Computed values

Formula, Space group, Theory, Result
monoclinic zinc metaborate, #15, r2SCAN + spin-orbit coupling, hole-band spin splitting 0.00 meV; coefficient α of the SOC-induced valence-band spin splitting 0.00 eV Å; magnitude of the conduction-band spin splitting 0.00 meV; spin-splitting coefficient αCB 0.00 eV Å
hexagonal KCdSeF, #186, r2SCAN + spin-orbit coupling, hole-band spin splitting 0.00 meV; magnitude of the conduction-band spin splitting 0.00 meV; spin-splitting coefficient αCB 0.19 eV Å
monoclinic LiAgZrSe3, #11, r2SCAN + spin-orbit coupling, hole-band spin splitting 0.00 meV; coefficient α of the SOC-induced valence-band spin splitting 0.00 eV Å; magnitude of the conduction-band spin splitting 0.00 meV; spin-splitting coefficient αCB 0.00 eV Å
triclinic C21H14N2OS, #2, r2SCAN + spin-orbit coupling, hole-band spin splitting 0.00 meV; coefficient α of the SOC-induced valence-band spin splitting 0.00 eV Å; magnitude of the conduction-band spin splitting 0.00 meV; spin-splitting coefficient αCB 0.00 eV Å
monoclinic LaZrF7, #4, r2SCAN + spin-orbit coupling, hole-band spin splitting 1 meV; magnitude of the conduction-band spin splitting 6 meV
CsThReN4, P21/m, r2SCAN + spin-orbit coupling, hole-band spin splitting 0.00 meV; coefficient α of the SOC-induced valence-band spin splitting 0.00 eV Å; magnitude of the conduction-band spin splitting 0.00 meV; spin-splitting coefficient αCB 0.00 eV Å
CsPbScF6, P312, r2SCAN + spin-orbit coupling, hole-band spin splitting 6 meV; magnitude of the conduction-band spin splitting 28 meV; spin-splitting coefficient αCB 0.15 eV Å
monoclinic BaRh2(SeO3)4, #13, r2SCAN + spin-orbit coupling, hole-band spin splitting 0.00 meV; coefficient α of the SOC-induced valence-band spin splitting 0.00 eV Å; magnitude of the conduction-band spin splitting 0.00 meV; spin-splitting coefficient αCB 0.00 eV Å
triclinic C8H9BO5, #2, r2SCAN + spin-orbit coupling, hole-band spin splitting 0.00 meV; coefficient α of the SOC-induced valence-band spin splitting 0.00 eV Å; magnitude of the conduction-band spin splitting 0.00 meV; spin-splitting coefficient αCB 0.00 eV Å
Sb2SeSI2, Pm, r2SCAN + spin-orbit coupling, hole-band spin splitting 53 meV; coefficient α of the SOC-induced valence-band spin splitting 0.43 eV Å; magnitude of the conduction-band spin splitting 14 meV
rhombohedral Rb3(B12H12)At, #166, r2SCAN + spin-orbit coupling, hole-band spin splitting 0.00 meV; coefficient α of the SOC-induced valence-band spin splitting 0.00 eV Å; magnitude of the conduction-band spin splitting 0.00 meV; spin-splitting coefficient αCB 0.00 eV Å
monoclinic gallium niobate, #12, r2SCAN + spin-orbit coupling, hole-band spin splitting 0.00 meV; coefficient α of the SOC-induced valence-band spin splitting 0.00 eV Å; magnitude of the conduction-band spin splitting 0.00 meV; spin-splitting coefficient αCB 0.00 eV Å